gas-phase reaction TeH(OtBu) → TeH + OtBu
functional: r²SCAN-D4//PBE0-D3(BJ)
remark: not checked against measurements; spin-orbit coupling is treated only roughly
bond dissociation enthalpy at 298 K: 189.4 kJ mol⁻¹

two-atom system of uncharged Mn and I in free space, zero of energy at infinitely separated atoms, lowest electronic state obtained
functional: scalar-relativistic LDA
remark: not checked against measurements
E_int at R = 2.2 Å: -2.740 eV

amorphous In-Ga-Zn-O (In:Ga:Zn = 1:3:6), In atom (bonded to 5 O; to 6 O without the defect; 2.82 Å from the defect) at an O vacancy (charge 0; the missing O was bonded to 1 In, 2 Ga and 1 Zn; nearest metals Ga at 1.6 Å, Ga at 1.7 Å, Zn at 1.8 Å, In at 2.8 Å and Ga at 3.2 Å)
functional: LAK on r²SCAN geometries
remark: such values missed their lab check, which had only other elements; a learned potential made the glass; the sign means little, as η is near 1
¹¹⁵In quadrupole coupling C_Q (eQV_zz/h): -333 MHz

the reaction Ti(CH3CH(CH2)CH3)CpCl2* → TiCpCl2* + CH3CH(CH2)CH3* on Al-terminated Al3Ti(110)
functional: rev-vdW-DF2
remark: this method missed its lab check; the saddle is mainly another motion than the bond's breaking
activation barrier relative to the adsorbed reactant: 0.73 eV

zinc telluride [No. 216], copper in an interstitial position (Cuᵢ)
functional: DD-RSH-CAM
remark: a lower state may be missing; the guest may have taken a host atom's site; spin-orbit coupling matters here, and is left out; less sure for a partly filled d or f shell; this method missed its lab check
(+/-) level relative to the valence band maximum: 2.20 eV
(+/-) level's depth below the conduction band minimum: 0.61 eV

appearance of H⁺ from gaseous S(O)H₂ under electron impact (co-products: S(O)H + 2 e⁻)
functional: PBE0-D3(BJ)//ωB97X-D3(BJ)
remark: not checked against measurements
thermochemical onset at 0 K: 15.93 eV

antipolar orthorhombic (Pbca) Hf0.5Zr0.5O2 with Gd on 6.25% of the cation sites and compensating vacancies on 1.56% of the O sites, clamped to the polar phase's (001) plane at 0% biaxial strain, in its own lowest orientation, one quasi-random Hf15Zr15Gd2O63 cell
functional: r²SCAN+rVV10
Bader charge of Gd (average): 2.20 e
Bader charge of Hf (average): 2.73 e
Bader charge of Zr (average): 2.69 e
Bader charge of O (average): -1.36 e

the reaction SiH4* + Br* → SiH3* + HBr* on Si-terminated TiSi(210) (axes b < c < a)
functional: harmonic transition-state theory on r²SCAN+rVV10//rev-vdW-DF2
remark: the same calculation in rev-vdW-DF2 missed its lab check on barriers; only an estimate, as no saddle converged
lg(kf/s⁻¹) at 200 °C, site-normalised, unit coverages: -1.6
lg(kf/s⁻¹) at 300 °C, site-normalised, unit coverages: 1.2
lg(kf/s⁻¹) at 400 °C, site-normalised, unit coverages: 3.1
log10 of the backward rate constant in site⁻¹ s⁻¹ at 300 °C and unit coverages: 11.0